Compound  Case  Theory  Remark  NQCC C_Q for ¹⁷O [MHz]  Electric field gradient asymmetry parameter
amorphous InGaZnO4 (cooled at 270 K/ps)  O atom (neighbours Ga at 1.89 Å (which has 4 O), Ga at 1.97 Å (4 O), In at 2.16 Å (4 O); 2.27 Å from the defect) at an O vacancy (charge +2; the missing O was bonded to 2 In and 1 Ga; nearest metals Ga at 2.1 Å, In at 2.4 Å, In at 2.8 Å, Ga at 3.5 Å and In at 3.8 Å)  LAK on r2SCAN geometries  such values missed their lab check; a learned potential made the glass; includes a lasting rearrangement of the glass  3.28  0.62